gaseous YCl3(AsH3), name: (arsine)trichloroyttrium
functional: binary-encounter-Bethe (BEB) theory on G0W0 levels//ωB97X-D3(BJ)
remark: not checked against measurements
electron collisional ionisation rate coefficient in a Maxwellian plasma with kT_e = 2 eV: 4.7e-16 m³/s
electron collisional ionisation rate coefficient in a Maxwellian plasma with kT_e = 3 eV: 4.3e-15 m³/s
electron collisional ionisation rate coefficient in a Maxwellian plasma with kT_e = 5 eV: 3e-14 m³/s
electron collisional ionisation rate coefficient in a Maxwellian plasma with kT_e = 10 eV: 1.5e-13 m³/s

gaseous Hf(OEt), name: ethoxohafnium
functional: binary-encounter-Bethe (BEB) theory on Hartree-Fock orbitals with an ωB97M-V threshold
remark: not checked against measurements; its ionization threshold is unsure
electron collisional ionisation rate coefficient in a Maxwellian plasma with kT_e = 2 eV: 3.1e-15 m³/s
electron collisional ionisation rate coefficient in a Maxwellian plasma with kT_e = 3 eV: 1.2e-14 m³/s

gaseous RuBr2(CO), name: dibromo(carbonyl)ruthenium
functional: binary-encounter-Bethe (BEB) theory on G0W0 levels//ωB97X-D3(BJ)
remark: not checked against measurements
electron collisional ionisation rate coefficient in a Maxwellian plasma with kT_e = 2 eV: 5.9e-16 m³/s
electron collisional ionisation rate coefficient in a Maxwellian plasma with kT_e = 3 eV: 4.6e-15 m³/s
electron collisional ionisation rate coefficient in a Maxwellian plasma with kT_e = 5 eV: 2.8e-14 m³/s
electron collisional ionisation rate coefficient in a Maxwellian plasma with kT_e = 10 eV: 1.3e-13 m³/s

gaseous Co(CO)(NO)(PH3), name: carbonyl(nitrosyl)(phosphine)cobalt
functional: binary-encounter-Bethe (BEB) theory on G0W0 levels//ωB97X-D3(BJ)
remark: not checked against measurements; spin-contaminated
electron collisional ionisation rate coefficient in a Maxwellian plasma with kT_e = 2 eV: 7e-16 m³/s
electron collisional ionisation rate coefficient in a Maxwellian plasma with kT_e = 3 eV: 4.1e-15 m³/s
electron collisional ionisation rate coefficient in a Maxwellian plasma with kT_e = 5 eV: 2.2e-14 m³/s
electron collisional ionisation rate coefficient in a Maxwellian plasma with kT_e = 10 eV: 1e-13 m³/s